Computed values

compound & system & theory & remark & core-level In 3d binding-energy shift (relative to its element's mean in the defect-free film) [eV] \\
\hline
low-density amorphous structure of InGaZnO$_4$ at 4.75 grams per cubic centimetre & In atom (neighbours O at 2.05, 2.10, 2.26 and 2.40 Å; H at 1.76 Å; nearest metal Zn at 3.13 Å; 1.76 Å from the defect) at interstitial H (charge -1; as H on metal; nearest metals In at 1.8 Å, Ga at 2.7 Å, Zn at 2.8 Å, Ga at 3.1 Å and In at 3.3 Å) & LAK ΔSCF on r2SCAN geometries & not checked against measurements; a learned potential made the glass; usually not the lowest form at this charge; without the cell's charged background, about 0.2 eV higher per unit of positive charge & 0.17 \\